Calculated properties

According to a mean-field microkinetic model on optB88-vdW//rev-vdW-DF2 (worse than guessing on published processes), thermal ALD of Ru on Ru(0001) using Ru(DMPD)2 and (CH3)2NNH2 (doses: 10 Pa for 2 s then 100 Pa for 10 s, with 5 s purges, dmpd: 2,4-dimethylpentadienyl) (remark: this model missed its lab check; the model has no sink for the precursor's carbon, so any that stays limits growth; self-limited growth, with solid C favoured) has a net growth per cycle (GPC) of Ru at 300 °C of 0.18 atoms/nm² and a net growth per cycle (GPC) of Ru at 400 °C of 1.1 atoms/nm².

According to a mean-field microkinetic model on rev-vdW-DF2 (worse than guessing on published processes), thermal ALD of RuSi on Ru/Si-terminated CsCl-type RuSi(110) from Ru(EtCp)2, then Si3H8 (doses: 10 Pa for 2 s then 100 Pa for 10 s, with 5 s purges) (remark: this model missed its lab check; growth from the precursor alone may be false; the model has no sink for the precursor's carbon, so any that stays limits growth; no growth of RuSi, with solid SiC favoured; that may be false, as this functional puts deposition too far uphill) has a net growth per cycle (GPC) of Ru at 100 °C of 0.00 atoms/nm², a net growth per cycle (GPC) of Si at 100 °C of 0.00 atoms/nm², a net growth per cycle (GPC) of Ru at 200 °C of 0.00 atoms/nm², a net growth per cycle (GPC) of Si at 200 °C of 0.00 atoms/nm², a net growth per cycle (GPC) of Ru at 300 °C of 0.00 atoms/nm² and a net growth per cycle (GPC) of Si at 300 °C of 0.00 atoms/nm².